We ran PET-OMAD-S (machine-learned potential) on Ca2Ir4ZnGe3 in No. 115 and found that its second-order elastic constant C44 is 37.62 GPa, its VRH Poisson's ratio is 0.370, its longitudinal sound speed in the polycrystalline material is 4.270 km/s, its vt (polycrystal) is 1.937 km/s and its Debye temperature from elastic constants is 250.0 K. We ran PBEsol on Ti3Al7 in No. 12 (-1.2% biaxial strain in the (001) plane) and found that its V/N is 15.3 A^3/atom. We ran GFN1-xTB (tight binding) on B2AsN in P-4m2 and found that its calculated min. direct gap is 2.036 eV. We ran HSE06+D3(BJ) on a sheet of Ga4TeSeS2 (+1.5% uniaxial strain along a shortest lattice vector, other dimensions held) and found that its calculated band gap is 2.44 eV. We ran MACE-MPA-0 (machine-learned potential) on BeCd2Se2Te in No. 156 and found that its lowest zone-centre optic mode frequency (negative when imaginary) is 31.92 cm-1. When tetragonal CaTiO3 (-1.5% uniaxial strain along [110]) is calculated with rigid-ion Morse (force field) (remark: without LO-TO splitting), the maximum zone-center phonon frequency (no LO-TO splitting) is 906 cm-1. When In7P3AsSb3 in No. 44 is calculated with r2SCAN (remark: doubtful: it includes the strain energy of another functional's geometry), the enthalpy of formation is -0.03 eV atom⁻¹. When RbCrSnSe4 in No. 1 (P1 order with 67% unlike pairs) is calculated with PBE0, the maximum site-projected spin moment is 3.147 μB.